DFT (LDA) predicts that a two-dimensional crystal of rhombohedral SnMgSi2O6 (R3, rhombohedral) (thickness 1 layer) (remark: doubtful) has a hole effective mass (harmonic mean over directions) of 7.369 m_e. Experiment gives CoSi (B20, P213) a Debye temperature of 625 K (from elastic constants). PET-OMat-S (machine-learned potential) gives rhombohedral CoSi (R-3m, rhombohedral) an isotropic aggregate VP of 6.113 km/s, an isotropic aggregate VS of 2.353 km/s and a Debye temperature from elastic wave velocities of 359.4 K. hybrid DFT (HSE06) gives the (010) surface of SrSn2Te3 (C2/m) (20.5 Å film) a calculated min. direct gap of 0.441 eV. SevenNet-0 (machine-learned potential) gives the (111) surface of VRh3 (Pm-3m) (8.7 Å film) an E_surf of 1.9 J m⁻².